Computed values

Q: What does r2SCAN+rVV10 give for Ba2AuSe (Cmcm, No. 63)?
A: The unscreened free-carrier plasma energy ħω_p is 2.65 eV, the smallest principal value of unscreened ħω_p is 0.94 eV, the lowest-energy plasmon is 8.77 eV, the absorptance averaged over the solar spectrum in the opaque limit is 68 %, the daylight transmission at 10 nm thickness is 72 % and the bandwidth of hyperbolic dispersion is 0.46 eV.

Task: estimate the r2SCAN+U result for Ba2AcNpO6 (P2_1/c, No. 14).
Answer: maximum local spin magnetic moment μ_spin within a sphere 1.85 Bohr magnetons and energy by which the best altermagnetic configuration is favored over the best non-altermagnetic one -0.7 meV per magnetic atom